ScMgCu2 (P4/mmm)
functional: DFT (r2SCAN)
intraband plasma frequency: 5.99 eV
RMS Fermi velocity: 6.63 ×10⁵ m/s
ρ0 × λ: 9.40 ×10⁻¹⁶ Ω m²
smallest intraband plasma frequency: 5.83 eV
largest principal plasma frequency: 6.29 eV
resistivity × MFP along the best axis: 7.94 ×10⁻¹⁶ Ω m²

platinum monogermanide (C2/m)
functional: DFT (r2SCAN)
intraband plasma frequency: 5.44 eV
RMS Fermi velocity: 7.83 ×10⁵ m/s
ρ0 × λ: 14.1 ×10⁻¹⁶ Ω m²
smallest intraband plasma frequency: 3.65 eV
largest principal plasma frequency: 6.22 eV
resistivity × MFP along the best axis: 11.1 ×10⁻¹⁶ Ω m²

Ti2V2Al (I4/mmm)
functional: DFT (r2SCAN)
intraband plasma frequency: 3.18 eV
RMS Fermi velocity: 2.73 ×10⁵ m/s
ρ0 × λ: 14.1 ×10⁻¹⁶ Ω m²
smallest intraband plasma frequency: 1.85 eV
largest principal plasma frequency: 3.67 eV
resistivity × MFP along the best axis: 10.7 ×10⁻¹⁶ Ω m²

MgIr2Si2 (I4/mmm)
functional: DFT (r2SCAN)
intraband plasma frequency: 4.77 eV
RMS Fermi velocity: 7.29 ×10⁵ m/s
ρ0 × λ: 16.3 ×10⁻¹⁶ Ω m²
smallest intraband plasma frequency: 4.44 eV
largest principal plasma frequency: 5.36 eV
resistivity × MFP along the best axis: 13.4 ×10⁻¹⁶ Ω m²

Sc6As3TeS2 (C2/m)
functional: DFT (r2SCAN)
intraband plasma frequency: 3.75 eV
RMS Fermi velocity: 5.28 ×10⁵ m/s
ρ0 × λ: 19.3 ×10⁻¹⁶ Ω m²
smallest intraband plasma frequency: 3.15 eV
largest principal plasma frequency: 4.23 eV
resistivity × MFP along the best axis: 16.0 ×10⁻¹⁶ Ω m²

YCoCuGe2 (I-4m2)
functional: DFT (r2SCAN)
intraband plasma frequency: 4.46 eV
RMS Fermi velocity: 6.49 ×10⁵ m/s
ρ0 × λ: 17.4 ×10⁻¹⁶ Ω m²
smallest intraband plasma frequency: 4.24 eV
largest principal plasma frequency: 4.86 eV
resistivity × MFP along the best axis: 14.2 ×10⁻¹⁶ Ω m²

Ti6V7 (R-3m)
functional: DFT (r2SCAN)
intraband plasma frequency: 2.32 eV
RMS Fermi velocity: 1.38 ×10⁵ m/s
ρ0 × λ: 13.6 ×10⁻¹⁶ Ω m²
smallest intraband plasma frequency: 1.59 eV
largest principal plasma frequency: 2.61 eV
resistivity × MFP along the best axis: 11.2 ×10⁻¹⁶ Ω m²

ScTiCu4Al2 (P4/mmm)
functional: DFT (r2SCAN)
intraband plasma frequency: 4.34 eV
RMS Fermi velocity: 6.39 ×10⁵ m/s
ρ0 × λ: 17.0 ×10⁻¹⁶ Ω m²
smallest intraband plasma frequency: 4.31 eV
largest principal plasma frequency: 4.36 eV
resistivity × MFP along the best axis: 16.8 ×10⁻¹⁶ Ω m²